| Formula | Symmetry | System | Method | Remark | Net spin on all the C atoms [electrons] | Net spin on all the Se atoms [electrons] |
|---|---|---|---|---|---|---|
| C | Fd-3m, cubic | substitutional Se, charge -1, spin 1/2, about Cs symmetry | DD-PBE0 on HSE06 geometries | this charge is never the stable one; probably depends on the cell's size | 0.80 | 0.20 |